Computed values

1. Ba2ThCu2Se5 [C2/m], (010) surface, 8.4 Å film: r2SCAN+D3(BJ)-ATM surface energy σ 0.79 J/m2
2. SiBi4Te7 [P-3m1, #164]: r2SCAN+rVV10 E_f -0.17 eV/atom